NaBi2TaO6 (space group R3), +3% biaxial strain in the (10-10) plane / hybrid DFT (HSE06) / theoretical smallest direct gap 4.288 eV
CsKTl2O2 (space group No. 8) / hybrid DFT (HSE06) / theoretical smallest direct gap 2.443 eV
BaCaMgTe3 (space group No. 63), (100)-plane biaxial strain: +1.5% / DFT (r2SCAN) / theoretical smallest direct gap 2.095 eV
Mo2S3Se (space group P3m1) / r²SCAN+D3(BJ) / theoretical smallest direct gap 1.343 eV
CsSbS2 (space group No. 160) / MN12-SX / theoretical smallest direct gap 1.839 eV
Cd3HgSe2STe (space group No. 8) / hybrid DFT (HSE06) / theoretical smallest direct gap 0.840 eV
Ti2N2O (space group No. 139), in the Zr2N2O lattice / DFT-LDA / theoretical smallest direct gap 0.978 eV
TeBr3 (space group No. 8), at a pressure of 0.5 GPa / HSE06+D3 / theoretical smallest direct gap 2.932 eV